Computed values

(001)-oriented scheelite-type O4ScV surface in I41/a, 5.3 Å thick film; r2SCAN; conduction band minimum below the vacuum level: 4.8 eV
Al2Si2O7, (010) film, about 12 Å thick (on the ordered crystal's own axes), with Ga for the outermost Al; PBEsol; conduction band minimum below the vacuum level: 3.4 eV
(10-10)-oriented AgScTe2 surface in P-3m1, 10.8 Å thick film; SOGGA; conduction band minimum below the vacuum level: 4.6 eV
(100)-oriented BiLiSr surface in Pnma, 8.1 Å thick film; MVS; conduction band minimum below the vacuum level: 2.9 eV
At in Cmce, sheet, N = 2 layers; r2SCAN+D3(BJ); conduction band minimum below the vacuum level: 5.0 eV
SrIn2SnO6 in R-3, (11-20) surface, 11.1 Å film; HSE06; conduction band minimum below the vacuum level: 4.1 eV
(100)-oriented CsKS surface in P4/nmm, 15.1 Å thick film; HSEsol; conduction band minimum below the vacuum level: 1.0 eV
(110)-oriented Ge3Si2Sn surface in Cmc21, 7.9 Å thick hydrogen-passivated film; HSE12s (remark: doubtful: this k-mesh is coarse for a metal); conduction band minimum below the vacuum level: 3.1 eV
(100)-oriented AsSbSr3 surface in Pmmn, 7.1 Å thick film; r2SCAN; conduction band minimum below the vacuum level: 3.5 eV
(100)-oriented O6Ta2Zn surface in Imm2, 8.4 Å thick film; HISS; conduction band minimum below the vacuum level: 2.9 eV
(100)-oriented ordered Hg0.2Zn0.8S0.6Se0.4 surface in Imm2, 7.9 Å thick film; r2SCAN; conduction band minimum below the vacuum level: 4.1 eV
(010)-oriented ordered Bi2S2.5Se0.5 surface in C2/m, 4.0 Å thick film; MS1; conduction band minimum below the vacuum level: 4.1 eV
(001)-oriented AlBiTe3 surface in P21/m, 21.4 Å thick film; HLE17; conduction band minimum below the vacuum level: 4.7 eV
(001)-oriented La2N2Pt surface in I4/mmm, 12.6 Å thick film; HSE12+SOC; conduction band minimum below the vacuum level: 2.5 eV
(10-10)-oriented Na6OTe2 surface in P-3m1, 17.6 Å thick film; MS0; conduction band minimum below the vacuum level: 2.9 eV
(010)-oriented ordered Cd0.2Hg0.4Zn0.4Te surface in R3m, 6.7 Å thick film; PBEsol; conduction band minimum below the vacuum level: 3.9 eV